According to LAK ΔSCF on r²SCAN geometries, an O atom (neighbours In at 2.12 Å (which has 5 O), In at 2.13 Å (5 O), In at 2.21 Å (5 O), In at 2.44 Å (6 O); 1.59 Å from the defect) at an O vacancy (charge +2; the missing O was bonded to 3 In; nearest metals In at 2.3 Å, In at 2.4 Å, In at 2.5 Å, In at 2.8 Å and Ga at 3.7 Å) in amorphous In-Ga mixed oxide with a molar In-to-Ga ratio of 3:1 (remark: not checked against measurements; a learned potential made the glass; without the cell's charged background, about 0.2 eV higher per unit of positive charge) has a core-level O 1s binding-energy shift (relative to its element's mean in the defect-free film) of 0.47 eV. According to HSE06 ΔSCF on r²SCAN geometries, an O atom (neighbours Ga at 1.94 Å (which has 5 O), In at 2.28 Å (6 O), In at 2.33 Å (5 O), Zn at 2.34 Å (5 O), In at 2.43 Å (6 O)) in amorphous InGaZnO4 (defect-free, quenched sample 6) (remark: not checked against measurements; a learned potential made the glass) has a core-level O 1s binding-energy shift (relative to its element's mean in the defect-free film) of -0.15 eV.